- Ga2BiAs (I-42d): r²SCAN+rVV10 free path beyond which half of the heat is carried at 300 K by the Boltzmann equation in r2SCAN 307.7 nm, share of the heat-carrying phonons' scattering that is by four-phonon collisions at 300 K by the Boltzmann equation in r2SCAN 10.3 %
- K2GeSi6O15 (Cc): r2SCAN meta-GGA free path beyond which half of the heat is carried at 300 K by the Boltzmann equation in r2SCAN 1.7 nm, share of the heat-carrying phonons' scattering that is by four-phonon collisions at 300 K by the Boltzmann equation in r2SCAN 27.0 %
- Pb3GeO8 (Immm): r2SCAN meta-GGA free path beyond which half of the heat is carried at 300 K by the Boltzmann equation in r2SCAN 17.7 nm, share of the heat-carrying phonons' scattering that is by four-phonon collisions at 300 K by the Boltzmann equation in r2SCAN 11.5 %
- Mg2CoCr3S8 (R-3m): r2SCAN meta-GGA free path beyond which half of the heat is carried at 300 K by the Boltzmann equation in r2SCAN 136.3 nm, share of the heat-carrying phonons' scattering that is by four-phonon collisions at 300 K by the Boltzmann equation in r2SCAN 4.1 %
- BiMoO4 (Cmcm): r2SCAN meta-GGA free path beyond which half of the heat is carried at 300 K by the Boltzmann equation in r2SCAN 6.3 nm, share of the heat-carrying phonons' scattering that is by four-phonon collisions at 300 K by the Boltzmann equation in r2SCAN 16.7 %, rise in the lattice thermal conductivity in r2SCAN at 300 K with one isotope of each element 0.53 %
- InGeTe (R-3m): r²SCAN+rVV10 free path beyond which half of the heat is carried at 300 K by the Boltzmann equation in r2SCAN 83.2 nm, share of the heat-carrying phonons' scattering that is by four-phonon collisions at 300 K by the Boltzmann equation in r2SCAN 17.1 %
- SmV2O6(IO3) (Pbcm): r2SCAN meta-GGA free path beyond which half of the heat is carried at 300 K by the Boltzmann equation in r2SCAN 5.9 nm, share of the heat-carrying phonons' scattering that is by four-phonon collisions at 300 K by the Boltzmann equation in r2SCAN 14.4 %
- Mn4H7 (P-43m): r²SCAN+rVV10 free path beyond which half of the heat is carried at 300 K by the Boltzmann equation in r2SCAN 60.8 nm, share of the heat-carrying phonons' scattering that is by four-phonon collisions at 300 K by the Boltzmann equation in r2SCAN 11.0 %
- Y4AuTe3 (Cmmm): r²SCAN+rVV10 free path beyond which half of the heat is carried at 300 K by the Boltzmann equation in r2SCAN 24.6 nm, share of the heat-carrying phonons' scattering that is by four-phonon collisions at 300 K by the Boltzmann equation in r2SCAN 11.2 %, rise in the lattice thermal conductivity in r2SCAN with dispersion forces at 300 K with one isotope of each element 1.77 %
- Cd2Sn2Sb3P (C2): r²SCAN+rVV10 free path beyond which half of the heat is carried at 300 K by the Boltzmann equation in r2SCAN 154.6 nm, share of the heat-carrying phonons' scattering that is by four-phonon collisions in r2SCAN with dispersion forces at 300 K 15.9 %
- Hg2Sn2Sb3As (C2): r²SCAN+rVV10 free path beyond which half of the heat is carried at 300 K by the Boltzmann equation in r2SCAN 9.0 nm, share of the heat-carrying phonons' scattering that is by four-phonon collisions at 300 K by the Boltzmann equation in r2SCAN 35.2 %
- Gd3AlO6 (Cmc2_1): r2SCAN meta-GGA free path beyond which half of the heat is carried at 300 K by the Boltzmann equation in r2SCAN 58.1 nm, share of the heat-carrying phonons' scattering that is by four-phonon collisions at 300 K by the Boltzmann equation in r2SCAN 6.0 %
- Ag2FeSnS4 (I-42m): r2SCAN meta-GGA free path beyond which half of the heat is carried at 300 K by the Boltzmann equation in r2SCAN 19.2 nm, share of the heat-carrying phonons' scattering that is by four-phonon collisions at 300 K by the Boltzmann equation in r2SCAN 31.8 %
- Ba3Mn2O8 (R-3m): r2SCAN meta-GGA free path beyond which half of the heat is carried at 300 K by the Boltzmann equation in r2SCAN 2.9 nm, share of the heat-carrying phonons' scattering that is by four-phonon collisions at 300 K by the Boltzmann equation in r2SCAN 35.8 %, share of the lattice thermal conductivity in r2SCAN at 300 K that is left in grains of 50 nm 86.9 %
- Al6C3N2 (R-3m): r2SCAN meta-GGA free path beyond which half of the heat is carried at 300 K by the Boltzmann equation in r2SCAN 47.0 nm, share of the heat-carrying phonons' scattering that is by four-phonon collisions at 300 K by the Boltzmann equation in r2SCAN 3.4 %
- Cu2ZnSnTe2Se2 (C2): r²SCAN+rVV10 free path beyond which half of the heat is carried at 300 K by the Boltzmann equation in r2SCAN 129.1 nm, share of the heat-carrying phonons' scattering that is by four-phonon collisions in r2SCAN with dispersion forces at 300 K 14.6 %
- Gd4Te7 (P-4m2): r²SCAN+rVV10 free path beyond which half of the heat is carried at 300 K by the Boltzmann equation in r2SCAN 12.4 nm, share of the heat-carrying phonons' scattering that is by four-phonon collisions at 300 K by the Boltzmann equation in r2SCAN 8.0 %
- GdSbTe3 (R3m): r²SCAN+rVV10 free path beyond which half of the heat is carried at 300 K by the Boltzmann equation in r2SCAN 29.9 nm, share of the heat-carrying phonons' scattering that is by four-phonon collisions at 300 K by the Boltzmann equation in r2SCAN 7.0 %
- ScInTe2 (R-3m): r²SCAN+rVV10 free path beyond which half of the heat is carried at 300 K by the Boltzmann equation in r2SCAN 9.7 nm, share of the heat-carrying phonons' scattering that is by four-phonon collisions at 300 K by the Boltzmann equation in r2SCAN 20.2 %
- Pb2PtO4 (Pbam): r2SCAN meta-GGA free path beyond which half of the heat is carried at 300 K by the Boltzmann equation in r2SCAN 20.7 nm, mean lattice thermal conductivity with one isotope of each element at 300 K by the Boltzmann equation in r2SCAN 2.47 W/(m K), share of the heat-carrying phonons' scattering that is by four-phonon collisions at 300 K by the Boltzmann equation in r2SCAN 12.7 %
- Ga2BiSb (I-42d): r²SCAN+rVV10 free path beyond which half of the heat is carried at 300 K by the Boltzmann equation in r2SCAN 307.4 nm, share of the heat-carrying phonons' scattering that is by four-phonon collisions at 300 K by the Boltzmann equation in r2SCAN 25.9 %
- K2MnS2 (Ibam): r²SCAN+rVV10 free path beyond which half of the heat is carried at 300 K by the Boltzmann equation in r2SCAN 13.6 nm, share of the heat-carrying phonons' scattering that is by four-phonon collisions at 300 K by the Boltzmann equation in r2SCAN 11.4 %
- ilmenite-type MnSnO3: r2SCAN meta-GGA free path beyond which half of the heat is carried at 300 K by the Boltzmann equation in r2SCAN 53.0 nm, share of the heat-carrying phonons' scattering that is by four-phonon collisions at 300 K by the Boltzmann equation in r2SCAN 7.6 %
- Bi3Te2Se (P-3m1): r²SCAN+rVV10 free path beyond which half of the heat is carried at 300 K by the Boltzmann equation in r2SCAN 15.1 nm, share of the heat-carrying phonons' scattering that is by four-phonon collisions at 300 K by the Boltzmann equation in r2SCAN 12.0 %